According to HSE06@PBE, a (110)-oriented surface of Ge2N2O [No. 36] (slab thickness = 4.9 Å) has an electron affinity of 4.28 eV.